When cubic Cs2NaZrCl6 (space group No. 225) is calculated with r²SCAN+rVV10, the mean electron mass is 2.70 electron masses.

When Cs2CaThS4 (space group P2/m) is calculated with r²SCAN+rVV10, the mean electron mass is 0.63 electron masses.

When orthorhombic Cs2KAlP2 (space group No. 72) is calculated with r²SCAN+rVV10, the mean electron mass is 0.38 electron masses.

We ran r²SCAN+rVV10 on tetragonal In2GeTe4 (space group No. 82) and found that its mean electron mass is 0.47 electron masses.

When triclinic C7H12Cl3NO4 (space group No. 2) is calculated with r²SCAN+rVV10, the mean electron mass is 5.90 electron masses.

When orthorhombic Ca2SnS4 (space group No. 55) is calculated with DFT-r2SCAN, the mean electron mass is 0.36 electron masses.

When monoclinic Rb3ScNp2Te6 (space group No. 12) is calculated with r²SCAN+rVV10, the mean electron mass is 0.56 electron masses.

When orthorhombic Ca4PNSe (space group No. 63) is calculated with DFT-r2SCAN, the mean electron mass is 0.42 electron masses.